| Compound | Space group | Case | Method | Remark | Quadrupole coupling constant of ⁶⁷Zn [MHz] | N↑ − N↓ in the atom's Voronoi cell [electrons] |
|---|---|---|---|---|---|---|
| wurtzite zinc monoxide | P63mc | Na_Zn-Va_O complex, charge 0, spin 1/2, about Cs symmetry, nucleus: Zn with 3 O at 1.93 to 1.94 Å, with the most spin, mean of 2 alike | DD-PBE0 on HSE06 geometries | this charge is never the stable one | 40.0 | 0.190 |